First-principles data

PBEsol on HSE06 geometries predicts that Ti on In's site next to Zn on In's site in bixbyite In2O3 (space group Ia-3) (charge +1, spin 1/2, on the In site with 6 O at a mean 2.19 Å and the In site with 6 O at a mean 2.19 Å, about C1 symmetry, nucleus: In with 6 O at 2.12 to 2.26 Å, 2.26 Å from the atom with the most spin) (remark: a lower, rearranged state exists) has a ¹¹⁵In nuclear quadrupole coupling constant of 144 MHz and a local spin population from Voronoi analysis of -0.004 electrons.